Relaxed structures from a DFT study of Mo(C6H6)2 adsorbed on Si(100)-(2×1), with one H on each dimer atom

They can include metastable forms and reference structures, such as a clean host or a free molecule. Learned potentials proposed many of the starting structures, and made any amorphous part.

A slab (C12H36MoSi56), relaxed in r2SCAN+rVV10 with the first 32 atoms held:
105
Lattice="10.8715 0 0 0 10.8715 0 0 0 31" pbc="T T F"
H 0.806 0.806 5.006
H 6.239 0.804 5
H 1.912 1.912 5.006
H 7.35 1.914 5
H 3.524 3.524 5.006
H 8.957 3.522 5
H 4.63 4.63 5.006
H 10.068 4.632 5
H 0.804 6.239 5
H 6.242 6.242 5.006
H 7.348 7.348 5.006
H 1.914 7.35 5
H 3.522 8.957 5
H 8.959 8.959 5.006
H 4.632 10.068 5
H 10.066 10.066 5.006
Si 0 0 5.928
Si 5.436 0 5.928
Si 2.718 2.718 5.928
Si 8.154 2.718 5.928
Si 0 5.436 5.928
Si 5.436 5.436 5.928
Si 2.718 8.154 5.928
Si 8.154 8.154 5.928
Si 4.077 1.359 7.287
Si 9.513 1.359 7.287
Si 1.359 4.077 7.287
Si 6.795 4.077 7.287
Si 4.077 6.795 7.287
Si 9.513 6.795 7.287
Si 1.359 9.513 7.287
Si 6.795 9.513 7.287
Si 8.13 0.022 8.643
Si 5.459 2.693 8.643
Si 10.849 2.741 8.644
Si 8.177 5.413 8.643
Si 2.694 5.459 8.643
Si 0.023 8.131 8.643
Si 5.413 8.178 8.644
Si 2.742 10.849 8.644
Si 1.36 1.36 9.918
Si 4.074 4.073 9.915
Si 6.795 6.795 9.918
Si 9.512 9.512 9.917
Si 6.791 1.355 10.084
Si 9.511 4.077 10.083
Si 1.358 6.796 10.082
Si 4.078 9.514 10.085
Si -0.001 0.001 11.229
Si 2.719 2.716 11.236
Si 5.433 5.433 11.224
Si 8.154 8.154 11.235
Si 5.434 -0.001 11.492
Si 8.15 2.715 11.479
Si -0.001 5.437 11.482
Si 2.717 8.156 11.482
Si 9.586 1.282 12.718
Si 3.998 1.435 12.736
Si 1.433 4.003 12.723
Si 6.711 4.148 12.715
Si 4.152 6.716 12.714
Si 9.437 6.871 12.726
Si 6.872 9.432 12.732
Si 1.283 9.594 12.722
Si 2.197 0.515 13.945
Si 0.497 2.216 13.937
Si 4.923 3.232 13.944
Si 3.221 4.934 13.938
Si 7.646 5.931 13.932
Si 5.941 7.632 13.935
Si 10.369 8.662 13.941
Si 8.665 10.366 13.944
H 2.55 0.147 15.346
H 0.116 2.592 15.332
H 5.3 2.873 15.344
H 2.847 5.317 15.333
H 8.023 5.537 15.323
H 5.57 7.993 15.335
H 10.757 8.285 15.334
H 8.297 10.741 15.342
H 5.607 10.594 15.423
H 8.158 8.091 16.176
H 3.892 9.163 16.549
C 5.42 10.705 16.488
H 6.91 1.391 16.753
C 4.448 9.895 17.123
C 6.158 0.781 17.239
C 7.95 8.217 17.234
H 6.415 6.684 17.279
H 9.407 9.805 17.494
C 6.963 7.418 17.858
C 8.66 9.188 17.98
Mo 6.431 9.61 18.216
C 4.212 10.032 18.513
C 5.922 0.918 18.629
H 3.479 9.402 19.002
H 6.496 1.632 19.208
C 6.683 7.59 19.236
C 4.949 0.108 19.266
C 8.382 9.359 19.359
H 5.918 6.989 19.713
H 8.914 10.11 19.93
C 7.394 8.559 19.986
H 4.78 0.203 20.332
H 7.171 8.701 21.037
